{"compound": "LiF (100) on top of AlAs (100)", "method": "r²SCAN+rVV10 with HSE06 band edges", "valence offset (film less substrate) [eV]": -6.26, "conduction offset (film less substrate) [eV]": 3.61}